Calculations on PbGeSi4N8 (I-4) (+4.5% shear strain between [100] and [001]) with GFN1-xTB (tight binding) yield an energy relative to the unstrained cell of 6.806 meV/atom and a shear stress of 4.150 GPa.
With TPSSh, we obtain for Mo2O2ICl7 (P1) (-1.5% biaxial strain in the (100) plane) a theoretical smallest direct gap of 1.158 eV.
Calculations on orthorhombic CF3I (Cmce) (at a pressure of 1 GPa) with HSE06+D3(BJ) yield a theoretical band gap of 4.5 eV.
Calculations on orthorhombic CaSr2RhO5 (Immm) with DFT-r2SCAN yield a formation energy of -2.3 eV/atom.
Calculations on tetragonal cerium fluorosulfide (CeSF) (P4/nmm) (ε_biax = +1.5% in the (001) plane) with DFT-PBEsol yield a strain normal to the (001) plane of -1.325 %.
Calculations on PSeCl (P21/m) with vdW-DF2 yield a hole mass (harmonic mean over directions) of 1.331 m_e and a median energy of the optical transitions of 3.340 eV.
With DFT-r2SCAN, we obtain for trigonal CdHg3Zn4Se8 (P3m1) (ε_biax = -0.8% in the (10-10) plane) a volume of 26 Å³/atom.
Calculations on H4MnNBr3 (P63) with DFT-r2SCAN (remark: not the ground state; doubtful) yield a mean electron effective mass of 1.92 m_e.
Calculations on orthorhombic NaCuZrTe3 (Cmcm) with DFT-r2SCAN yield a density of states within about 0.4 eV of the Fermi level of 0.146 states/eV per atom.
With DD-RSH-CAM, we obtain for Lu6TeO12 (R-3) (on the lattice of Bi6TeO12) a theoretical smallest direct gap of 5.364 eV.
With TPSS, we obtain for hexagonal Zr3Rh2PdAl3 (P-62m) a density of states within about 0.2 eV of the Fermi level of 0.496 states/eV per atom.
With DFT-HSE06, we obtain for In2CuSb (Amm2) a theoretical band gap of 0.0 eV.